Simulation summary

r2SCAN+rVV10 run on trigonal CaCd2Sb2 (10-11) grown on tetragonal SnO2 (101), lattice match 2 finished: interfacial work of separation = 1.18 J/m², shortest interatomic distance across the interface = 2.21 angstrom, dipole-induced potential shift at the interface = -1.80 eV
r²SCAN run on Nb3AlC2 (space group #194) finished: volume per atom = 13.4 Å3/atom
r2SCAN+rVV10 with HSE06 band edges run on 6H SiC (0001)B grown on cubic HfO2 (111) finished: barrier height for holes going from SiC to HfO2 = 1.96 eV, barrier height for electrons going from HfO2 to SiC = -0.556 eV
r2SCAN+rVV10 with HSE06 band edges run on HfSSe/SnS vdW heterojunction finished: barrier height for electrons going from SnS to HfSSe = -1.61 eV
r²SCAN run on FeCo6Ga3 (space group #11) finished: volume per atom = 11.6 Å3/atom
r2SCAN+rVV10 with HSE06 band edges run on cubic Al (110) on monoclinic ScAl3N4 (010) [wurtzite (11-20)], lattice match 2 (remark: this method failed a lab check: a barrier's change between two metals on one substrate) finished: n-type barrier height = 1.69 eV, p-type barrier height = 3.35 eV
r2SCAN+rVV10 run on hexagonal ThNi2 (0001) grown on rhombohedral AlF3 (01-12) (remark: this method failed a lab check: work of separation) finished: interfacial work of separation = 1.06 J/m²
HSE06 run on rock-salt PbTe (space group Fm-3m) finished: computed minimum vertical gap between the valence and conduction bands = 1.15 eV, computed E_g (with SOC) = 0.19 eV; vs measured: smallest direct gap = 0.32 eV (rocksalt, 300 K), band gap = 0.3 eV (rock-salt)
r2SCAN+rVV10 run on cubic HfN (100) grown on cubic Cs2ZrCl6 (100) finished: shortest interatomic distance across the interface = 2.71 angstrom, dipole-induced potential shift at the interface = 0.100 eV
r2SCAN+rVV10 with HSE06 band edges run on P213 RuSi(100) on R-3m MgAl2Se4(0001) finished: barrier height for holes going from RuSi to MgAl2Se4 = 1.08 eV, barrier height for electrons going from MgAl2Se4 to RuSi = -0.185 eV
r2SCAN+rVV10 run on rhombohedral Bi2Te3 (0001) grown on rhombohedral NaScO2 (10-14) finished: interfacial work of separation = 0.297 J/m², shortest interatomic distance across the interface = 3.28 angstrom, dipole-induced potential shift at the interface = 0.235 eV
r2SCAN+rVV10 with HSE06 band edges run on Fm-3m Cs2PbCl6(111) on R-3m YOF(0001) finished: barrier height for holes going from Cs2PbCl6 to YOF = -0.751 eV, barrier height for electrons going from YOF to Cs2PbCl6 = -4.99 eV
r2SCAN+rVV10 run on Fd-3m ZnGa2O4(100) on F-43m GaAs(100), fit 2 finished: shortest interatomic distance across the interface = 1.89 angstrom, dipole-induced potential shift at the interface = -0.0249 eV
r2SCAN+rVV10 run on R-3m Ca2Pt3O8(0001) on P-3m1 SnS2(0001) finished: interfacial work of separation = 0.450 J/m², shortest interatomic distance across the interface = 3.11 angstrom, dipole-induced potential shift at the interface = -1.62 eV
r2SCAN+rVV10 run on W (110) (Im-3m) grown on cubic SrTl (110) finished: interfacial work of separation = 2.29 J/m², shortest interatomic distance across the interface = 2.87 angstrom, contact potential V_c = 1.53 eV
r2SCAN+rVV10 with HSE06 band edges run on tetragonal CuAl2 (110) on cubic TiCoSb (110) (remark: this method failed a lab check: a barrier's change between two metals on one substrate) finished: n-type barrier height = 0.499 eV, p-type barrier height = 0.901 eV
r2SCAN+rVV10 run on tetragonal Sn (101) grown on cubic SmRh (110), lattice match 2 finished: interfacial work of separation = 2.11 J/m², shortest interatomic distance across the interface = 2.65 angstrom, contact potential V_c = 0.558 eV
r2SCAN+rVV10 run on cubic ZnGa2O4 (111) grown on hexagonal ZnO (11-20) finished: interfacial work of separation = 1.90 J/m², shortest interatomic distance across the interface = 1.79 angstrom, dipole-induced potential shift at the interface = -0.911 eV
r2SCAN+rVV10 with HSE06 band edges run on cubic K (100) on cubic Ge (110) (remark: this method failed a lab check: a barrier's change between two metals on one substrate) finished: n-type barrier height = 0.836 eV, p-type barrier height = -0.165 eV
r2SCAN+rVV10 run on rhombohedral PtTe (0001) grown on cubic Cu (111) finished: interfacial work of separation = 1.43 J/m², shortest interatomic distance across the interface = 2.50 angstrom, contact potential V_c = -0.245 eV
r2SCAN+rVV10 run on tetragonal Ta2B (101) grown on monoclinic SrNb2O6 (010) (remark: this method failed a lab check: work of separation) finished: interfacial work of separation = 2.20 J/m²
r2SCAN+rVV10 with HSE06 band edges run on F-43m GaN(100) on Fm-3m PbTe(100) finished: barrier height for holes going from GaN to PbTe = -1.92 eV, barrier height for electrons going from PbTe to GaN = 0.699 eV
r2SCAN+rVV10 run on cubic Li3NbO4 (110) grown on monoclinic Ca3WO6 (10-1) finished: interfacial work of separation = 1.01 J/m², shortest interatomic distance across the interface = 1.78 angstrom, dipole-induced potential shift at the interface = -0.153 eV
r2SCAN+rVV10 with HSE06 band edges run on P3121 AlPO4(0001) on Fd-3m C(111) finished: barrier height for holes going from AlPO4 to C = -1.81 eV, barrier height for electrons going from C to AlPO4 = 0.723 eV